La₂Mn₂O₃Se₂ (space group I4/mmm) by PET-OMat-S (machine-learned potential) → volume 18.5 Å³/atom
CdSnPAs (space group I212121), +1% biaxial strain in the (100) plane by PBEsol (remark: without LO-TO splitting) → highest zone-center phonon 314 cm-1
Ag₂K₂S₄Th (space group C2/m), uniaxial strain ∥ [100]: +1.6% by optB88-vdW → volume 25.2 Å³/atom
NaZn2GaO4 (space group I-42m), +2% biaxial strain in the (110) plane, other dimensions held by r²SCAN → mean distance to the nearest neighbour 1.951 Å, shortest distance from Zn to its first shell of neighbours 2.007 Å, longest distance from Zn to its first shell of neighbours 2.016 Å